First-principles data

Within scalar-relativistic r2SCAN, an isolated pair of neutral Ni and Hg atoms (lowest electronic state found, the interaction energy over the bare nuclei's repulsion) (remark: not checked against measurements) is found to have a screening function (2.4 Å apart) of -3.43e-05.